Task: estimate the DFT (LDA) result for an ultrathin sheet of MoS2 (uniaxial strain of +1.6% in the sheet plane, transverse to the shortest primitive vector).
Answer: min. optical phonon freq. at Γ (imag. as negative) 287.0 cm⁻¹

Task: estimate the DFT-r2SCAN result for Dion–Jacobson layered perovskite CsLaNb2O7 (uniaxial [100] strain of -1%).
Answer: directional harmonic mean hole mass ⟨1/m_h*⟩⁻¹ 1.517 m_e

Task: estimate the SevenNet-l3i5+D3(BJ) (machine-learned potential) result for cubic perovskite BaTiO3.
Answer: E_f -3.18 eV atom⁻¹
When BaTiO3 (P4mm) is measured, the formation enthalpy is -1659.8 kJ/mol, or -3.4405 eV/atom (298 K).

Q: What does MACE-MPA-0 (machine-learned potential) give for MnFe2Pd (P-6m2, hexagonal)?
A: The K_0 is 129 GPa.

Task: estimate the PBE+D3(BJ) result for Ga6SeS5 (Cm, monoclinic) (under biaxial strain of +3% in the (100) plane, other dimensions fixed).
Answer: mean nearest-neighbor separation 2.390 Å, minimum distance from Ga to its nearest neighbors 2.368 Å and largest Ga–ligand distance in the first coordination shell 2.491 Å

Q: What does PBE+D3(BJ) give for CaH2O2 (P-3m1, trigonal) (+1.5% biaxial strain parallel to (0001))?
A: The unit-cell parameter a is 3.642 Å, the c-axis lattice parameter is 4.717 Å, the volumetric mass density is 2.271 g/cc, the mean nearest-neighbor separation is 1.256 Å and the strain along the (0001) plane normal is -0.832 %.
Experiment gives unstrained CaH2O2 (hexagonal, P-3m1) a = 3.593, c = 4.918 Å (powder, phase in biochar gasified at 700 C, XRD Rietveld refinement). Experiment gives unstrained CaH2O2 (portlandite, P-3m1) a density of 2.242 g/cm³.

Task: estimate the DFT-PBE result for an ultrathin sheet of YInSe2Cl2 (with the lattice vectors of YInTe2Cl2).
Answer: mean nearest-neighbor separation 2.617 Å, vertical height h between the lowest and highest atoms 3.128 Å and average nearest-neighbor distance at the 3-coordinate Se site 2.780 Å

Task: estimate the revPBE result for TiNiSi2 (P4/mmm).
Answer: volume per atom 13.1 Å³/atom